Simulation summary

Q: What does PBE0 give for Al4Te3S3 [Cm] (remark: doubtful: it includes the strain energy of another functional's geometry)?
A: The enthalpy of mixing ΔH_mix from the I41md end members Al₂S₃ and Al₂Te₃ is -14.96 meV per atom.